Simulation summary

crystal & space group & system & method & result \\
\hline
TiTa2VSi8 & C2 & - & r²SCAN & DOS within ~0.4 eV of EF 0.423 states/eV per atom \\
Fe3 Ni1 & Pm-3n & Pt_Ni defect, Pt doping level: 25% & r²SCAN & DOS within ~0.4 eV of EF 0.585 states/eV per atom; spin polarization near the Fermi level -55.34 %; total spin moment ms of the cell 36.3 μ_B; largest local spin magnetic moment μ_spin 2.873 μ_B \\
Ir4 Sn4 Sr3 & I-42m & neutral H_i defect, 33-atom host supercell & vdW-DF-C09 & DOS within ~0.4 eV of EF 0.436 states/eV per atom \\
La5Ga2Sn & I4/mcm & neutral Ga-on-La antisite (6-fold site), 32-atom cell & GGA-PBEsol & DOS within ~0.4 eV of EF 1.006 states/eV per atom \\
Al1 Fe1 Sc1 & Amm2 & neutral V_Fe defect (site 1 of 3), 36-atom host supercell & r²SCAN & DOS within ~0.4 eV of EF 0.698 states/eV per atom; spin polarization near the Fermi level -35.15 %; total spin moment ms of the cell 19.21 μ_B; largest local spin magnetic moment μ_spin 2.640 μ_B \\
Gd3GaO & C222 & Al substituting for Ga, 1 in 6 & r²SCAN & DOS within ~0.4 eV of EF 0.534 states/eV per atom; total spin moment ms of the cell 0.072 μ_B; largest local spin magnetic moment μ_spin 7.096 μ_B \\
C2 Hf3 N2 Zr1 & C2/m & - & r²SCAN & DOS within ~0.4 eV of EF 0.218 states/eV per atom \\
CaRhZn & C2/m & neutral Ca vacancy, 36-atom cell & r²SCAN & DOS within ~0.4 eV of EF 0.515 states/eV per atom \\
W2TiSi2C5 & P3m1 & Sb substituting for Si (site 2 of 2), 1 in 8 & TM & DOS within ~0.4 eV of EF 0.381 states/eV per atom \\
RuNiSi & P3m1 & Pt substituting for Ru (next to 5 Ni, 3 Ru and 6 Si), 25% Pt & optPBE-vdW & DOS within ~0.4 eV of EF 0.565 states/eV per atom \\
Ag1 Ba1 In6 & P4/mmm & neutral Ba_In defect (next to 2 Ag and 3 In), 32-atom host supercell & TASK & DOS within ~0.4 eV of EF 0.305 states/eV per atom \\
Al2 La1 Sc1 & Fm-3m & - & HSE & DOS within ~0.4 eV of EF 0.339 states/eV per atom \\